Q: What does DD-PBE0 on HSE06 geometries give for Sn incorporated on the Al sublattice in AlN (charge 0, spin 1/2, about Cs symmetry, nucleus: Al with 4 N at 1.89 to 1.90 Å, 5.24 Å from the atom with the most spin, mean of 2 alike) (remark: this charge is never the stable one; the isotropic part lacks core polarization)?
A: The isotropic component of the aluminum-27 hyperfine interaction is 10.7 MHz and the ²⁷Al anisotropic hyperfine constant b (A∥ = a + 2b) is 0.47 MHz.

Task: estimate the PBEsol on HSE06 geometries result for Ca on Al's site next to Hf on Al's site in alpha-Al2O3 [R-3c] (charge -1, spin 1/2, about C3 symmetry, nucleus: Al with 6 O at 1.85 to 1.98 Å, 5.12 Å from the atom with the most spin, mean of 3 alike) (remark: the isotropic part lacks core polarization).
Answer: isotropic component of the aluminum-27 hyperfine interaction 7.30 MHz and ²⁷Al anisotropic hyperfine constant b (A∥ = a + 2b) 0.21 MHz